Computed values

| Formula | Symmetry | Case | Theory | Remark | Result |
|---|---|---|---|---|---|
| BaCu₂Sb₂ | I4/mmm, No. 139 | neutral Cu vacancy (VCu), 8g (0, 0.5, 0.08), copper-rich growth | r²SCAN | - | energy of formation 0.1 eV |
| α-Al2O3 | R-3c | C on O's site next to interstitial Cu | HSE06 | the host may rearrange around C_O–Cu_i(+3); a level of C_O–Cu_i may be missing | spin magnetic moment in the +3 charge state 0 μB |